Computed values

## YNbB₄ (space group Pbam, #55)
DFT (r2SCAN) results
volume per atom: 11.0 Å³/atom

## Li2CuSb (space group F-43m), temperature: 300
DFT (r2SCAN) results
lattice contribution to the thermal conductivity at 300 K, maximized over direction (Boltzmann equation, r2SCAN functional): 3.90 W/m·K
κ_L (avg., isotopically pure, 300 K, r2SCAN-BTE): 3.94 W/m·K
4ph share of heat-carrying phonon scattering at T = 300 K in r2SCAN: 27 %
Λ_50 at 300 K (phonon BTE, r2SCAN): 11.4 nm
r2SCAN-BTE κ_l ∥ a at 300 K: 3.90 W/m·K
κ_L along b at 300 K (r2SCAN, phonon BTE): 3.90 W/m·K